compound; space group; case; method; remark; result
CaAlLaAg; P4mm, #99; -; HSE06; -; minimum optical phonon frequency ω_min at the Γ point (imaginary modes negative) 76.84 1/cm
ZnCdSn2P3As; P1, #1; -1% biaxial strain in the (001) plane; MACE-MPA-0 (machine-learned potential); without LO-TO splitting; highest phonon wavenumber at q = 0 (without LO–TO splitting) 315 1/cm
Pt4S2SeOTe4; Cm, #8; -; HSE12; -; density of electronic states g(E) within roughly 0.4 eV on either side of the Fermi level 0.123 states/eV per atom
Cr5Cu; Cmmm, #65; -; PBEsol; -; average volume per atom 11.2 Å3/atom
KRbLaBiSe4; P2/m, #10; -; r2SCAN; -; calculated bandgap energy 2.12 eV
Ba3Ti2S7; I4/mmm, #139; at 0.5 GPa; HSE06; -; average volume per atom 23.8 Å3/atom
TiIrAl2; Cmmm, #65; -; HSE06; -; calculated bandgap energy 0.00 eV
In3BN4; P-43m, #215; -; r2SCAN; -; "lattice parameter along the a axis 4.641 angstrom; density ρ 6.832 g/cc; average distance from each atom to its closest neighbor 1.836 angstrom; shortest B–neighbor distance in the first coordination shell 1.642 angstrom; longest B bond length in the first coordination shell 1.642 angstrom"
TaC2; P6/mmm, #191; -; HSE06; -; "density of electronic states g(E) within roughly 0.2 eV on either side of the Fermi level 0.370 states/eV per atom; ⟨v_F⟩ 9.228 10⁵ m/s"
K2SrSnS4; I-42m, #121; -1.5% biaxial strain in the (001) plane; r²SCAN+D3(BJ); -; ε(0) 8.8
CdScInO4; Imma; -; v2-sregTM; -; directionally averaged hole effective mass (harmonic mean) 2.375 m_e
Ag3InAl2Se6; I-4, #82; -; r2SCAN; -; directionally averaged hole effective mass (harmonic mean) 0.428 m_e
Mg4SnS4Te; R3m, #160; -; r2SCAN; -; minimum optical phonon frequency ω_min at the Γ point (imaginary modes negative) 56.78 1/cm
HgZnSn2Bi4; I-4, #82; -; HSE06; -; density of electronic states g(E) within roughly 0.2 eV on either side of the Fermi level 0.044 states/eV per atom
Li2RaGeSe4; I-42m, #121; -; r²SCAN+D3(BJ)-ATM; -; effective mass of electrons 0.42 m_e
Sn4SSe2Te; C2/m; -; r2SCAN; -; average distance from the Sn site to its 6 nearest neighbors 3.032 angstrom